Computed values

1. InGaZnO₄ (amorphous, quench rate = 270 K/ps), O atom (of a hydroxyl; neighbours Ga at 1.89 Å (which has 4 O), Zn at 2.00 Å (4 O), In at 2.48 Å (6 O); H at 1.017 Å; 1.02 Å from the defect) at interstitial H (charge +1; as a hydroxyl; nearest metals Zn at 2.4 Å, In at 2.6 Å, Ga at 2.6 Å, In at 2.8 Å and In at 2.9 Å), smeared by 1 eV, energy axis anchored to the peak position measured for ZnO: r2SCAN with half a core hole (remark: not checked against measurements; a learned potential made the glass) O K-edge absorption cross section at the 1st of 2 peaks 0.99 Mb, O K-edge absorption cross section at the 2nd of 2 peaks 1.37 Mb
2. Zr at the Σ9 (114)[1-10] symmetric tilt grain boundary in bcc Mo, one solute atom per 0.84 nm²: DFT-r2SCAN (remark: this method missed its lab check) E_seg at the most favorable segregation site, relative to a substitutional site in bulk Mo (negative if bound) -1.52 eV
3. substrate-free GeO₂ film (tetragonal rutile, P42/mnm) with (110) orientation and 4 layers of cations, 2×1 slab, coverage of 4 H₂O per 36 Å² on each face: one-shot HSE06 on r2SCAN+rVV10 orbitals and geometries (remark: not checked against measurements; some molecules are loosely bound and turn easily; sensitive to the arrangement of H) ionization potential change ΔI compared with the bare slab (bulk valence band top to vacuum level, both faces averaged) -2.20 eV
4. a-InZnO (In:Zn = 1:5), Zn atom (bonded to 4 O; 3.95 Å from the defect) at an O vacancy holding one H (charge +1; as H on metal; the missing O was bonded to 4 Zn; nearest metals Zn at 2.0 Å, Zn at 2.1 Å, Zn at 2.2 Å, Zn at 2.6 Å and Zn at 3.6 Å): LAK on r2SCAN geometries (remark: such values missed their lab check; a learned potential made the glass; includes a lasting rearrangement of the glass) zinc-67 quadrupolar coupling C_Q -21.2 MHz
5. InGaZnO4 (R3m) with Sn on 4% of the Ga sites (4.9×10²⁰ cm⁻³), crystal with Ga and Zn in separate layers, periodic array of neutral dopants, at the undoped r2SCAN lattice, no spin-orbit coupling: LAK on r2SCAN geometries (remark: not checked against measurements) impurity potential seen by electrons 0.80 eV from E_C at a crystal momentum transfer of 0.50 Å⁻¹ (rms matrix element × V_cell) 170 eV Å³
6. Al(Me-amd)(CH3) adsorbed on Al-terminated θ-CuAl2(001) precovered with 8.2 N per nm², 1.46 nm² cell, Me-amd: N,N'-dimethylacetamidinate: rev-vdW-DF2 (remark: the surface itself rearranges; the search may have missed a lower arrangement of the layer; may include a further rebuilding of the surface) shortest bond from adsorbate Al to surface Al 2.98 Å, minimum bond length from adsorbed-species nitrogen to surface aluminum 1.95 Å, minimum bond length from adsorbed-species carbon to surface aluminum 2.10 Å, longest Al-C bond length in the adsorbate 2.54 Å, longest Al-N bond length in the adsorbate 1.99 Å, longest C-N bond length in the adsorbate 1.54 Å
7. Pt(MeCp)Me3 adsorbed on amorphous HfO2 with 6.7 OH per nm², coverage 0.84 per nm², intact: ωB97M-V//r2SCAN+rVV10 (remark: not checked against measurements; one small patch, and a learned potential made the glass) energy of adsorption, negative when adsorption is favorable -1.20 eV
8. Ru (P6₃/mmc, #194), Rh substituting for Ru at the I1 intrinsic stacking fault on (0001): DFT-r2SCAN Bader charge on Rh at the site closest to the fault plane -0.23 e, d_NN(Rh), site closest to fault plane 2.678 Å, Bader charge on Rh in the bulk-like region far from the fault -0.22 e, nearest-neighbor distance of Rh far from the fault 2.648 Å, relaxation volume far from the fault 0.2 Å³
9. dangling bond on an As atom bonded to two Ga and one Al, close to the interface of As-terminated GaAs(001) with Al₂O₃, depth 1.0 Å in GaAs from interface 2, between its lower As-terminated (001) face and Al₂O₃: TASK (remark: one site in one model; shallow levels aren't counted) most stable defect charge state with the Fermi energy at the valence-band maximum of GaAs 1 e, stable defect charge state at E_F = E_C of GaAs -1 e
10. threefold-coordinated Si with back bonds to one Ge, one O and one Si near the interface of HfO₂/SiO₂ on Si-strained Si₀.₇₅Ge₀.₂₅(001), 0.6 Å into the Si0.75Ge0.25 from interface 1, the upper (001) face of Si0.75Ge0.25 against SiO2, total charge 0, reaction: Si-H → bare Si + H in a nearby bond: RPBE + transition-state theory with a kT/h prefactor (remark: one path at one site in one model; the same calculation in HSE06 missed its lab check) log10 of the zero-point-energy-corrected forward reaction frequency in Hz (s⁻¹) at 125 °C -23.3, log10 of the zero-point-energy-corrected forward reaction frequency in Hz (s⁻¹) at 400 °C -8.3, log10(k_rev/s⁻¹) with zero-point energy correction at 125 °C 3.9, log10(k_rev/s⁻¹) with zero-point energy correction at 400 °C 7.8
11. electron-impact fragmentation of Ru(CO)₂(PF₃) gas into the positive ion Ru(CO)₂⁺ and the negative ion PF₃⁻: r2SCAN-D4//ωB97X-D3(BJ) (remark: not checked against measurements) 0 K thermochemical threshold energy 9.50 eV
12. wurtzite-structure BeO, no applied stress or strain: DFT-r2SCAN (remark: not checked against measurements) k_t^2 0.2 %
13. unsupported 4-cation-layer (110) slab cleaved from ferroelectric o-Hf₀.₅Zr₀.₅O₂ (Pca21), P_s along c, interleaved Hf and Zr atomic layers, nothing adsorbed: r2SCAN on r2SCAN+rVV10 geometries (remark: not checked against measurements) surface energy (mean of both faces) 1.65 J m-2, ΔE vs. bulk monoclinic (P21/c) 1000.2 meV per cation, energy of the uncleaved crystal above the bulk monoclinic phase (space group P21/c) 55.3 meV per cation, absolute vacuum-level difference between the two surfaces 0.00 eV
14. AsGa (F4̄3m, #216), C_As at the As core of the 30° Shockley partial dislocation, Burgers vector 1/6⟨112⟩, line along ⟨110⟩, glide plane (111), core structure: glide set, with its core atoms paired along the line, one defect per 16.0 Å of line: dielectric-dependent r2SCAN hybrid on r2SCAN geometries (remark: the same calculation in r2SCAN missed its lab check in Si; includes the potential of a charged line, which depends on the cell) binding energy to the dislocation in charge state -1 (positive = attractive) 0.56 eV
15. OH-functionalized amorphous SiO₂ at 4.1 OH/nm², etch step (*O)SiF3 + COF2(g) → *OCOF + SiF4(g) (COF2 breaking the last Si-O back bond; once the site has reacted with 2 HF), scission of the 1.60 Å bond at the Si with starting bonds Si-F 1.56, 1.57, 1.57 Å and Si-O 1.60 Å, in-plane cell area 1.45 nm²: r2SCAN+rVV10 (remark: one patch of a glass that a learned potential made; one site of one small amorphous model; the surface is metastable, as it has a lower form) equilibrium length of the product's new O-C bond 1.30 Å
16. antiparallel bilayer HfS₂ with AbC AcB stacking, under -4% biaxial strain, stacking listed bottom to top, anions in uppercase: optB86b-vdW (remark: not checked against measurements) E_VBM − E_vac (top side) -6.020 eV, CB edge position vs. top vacuum level -5.500 eV
17. polar orthorhombic (Pca21) ZrO₂ with Ge on 6.25% of the cation sites, -3% biaxial strain relative to the polar phase's (001) plane, lowest-energy orientation for this phase, one Zr₃₀Ge₂O₆₄ SQS cell: HSE06 on r2SCAN+rVV10 geometries (remark: not checked against measurements) HOMO energy relative to the polar Pca2_1 film, anion-aligned -0.11 eV, conduction-band offset relative to the polar Pca21 film (anion-aligned) -0.02 eV
18. gas-phase dissociation tBuCOOH → tBu + HOCO, parent molecule: pivalic acid: ωB97M-V//ωB97X-D3(BJ) (remark: not checked against measurements) D_0 3.86 eV
19. hydrogenated amorphous silicon carbide (SiC:H) with 42% H (modelled as Si40C44H60), reaction Si-C + H2O → Si-OH + H-C of one molecule with one Si-C bond, lowest found in a search over such bonds: PBE0-D3(BJ) on r2SCAN+rVV10 geometries (remark: barely checked against measurements; the glass is a bond-switching model; probably about 0.2 eV too low, to judge by coupled cluster on molecules) E_TS (vs. free gas + empty glass) 1.00 eV
20. aluminum interstitial in amorphous TaN, inserted into the largest voids, then relaxed, average over sites: RPBE on r2SCAN geometries (remark: not checked against measurements; a learned potential made the glass) solution energy relative to bulk Al 0.73 eV
21. gaseous InMe2(StBu), name: (tert-butanethiolato)dimethylindium: binary-encounter-Bethe (BEB) theory on Hartree-Fock orbitals with an ωB97M-V threshold (remark: not checked against measurements) electron-impact total ionization cross section (TICS) at 70 eV 24.4 Å², electron-impact total ionization cross section (TICS) at 100 eV 23.6 Å², electron-impact total ionization cross section (TICS) at 200 eV 18.6 Å², electron-impact total ionization cross section (TICS) at 500 eV 10.9 Å², electron-impact total ionization cross section (TICS) at 1000 eV 6.65 Å²
22. 5-layer stack of BN in Ab Bc Ab Bc Cb stacking, stacking listed bottom to top, anions in uppercase: optB86b-vdW (remark: not checked against measurements) E_VBM − E_vac (top side) -5.863 eV, CB edge position vs. top vacuum level -1.678 eV
23. aqueous oxidation of the Si-Si bond of SiH(OSiH3)2-SiH3 (a cluster model of silicon's native oxide) by peracetic acid, 3 additional explicit water molecules, 1 M etchant, stepwise oxidation: ωB97M-V/SMD//B3LYP-D4 (remark: this method missed its lab check; the change with temperature is unreliable) effective activation Gibbs energy at 80 °C (maximum rise above the lowest preceding minimum, reactants included) 93.0 kJ/mol, decadic logarithm of the Eyring–Polanyi rate per bond in s⁻¹ at 80 °C with etchant at 1 mol dm⁻³ -0.9
24. one added water molecule (whole or as two hydroxyls) in amorphous In-Zn oxide (In:Zn = 1:1), averaged over sites lining the voids: HSE06 (relaxed in HSE06) (remark: a learned potential made the glass; not checked against measurements, and a related check on crystals missed) reaction energy for dissociation of the molecule into two hydroxyls -0.65 eV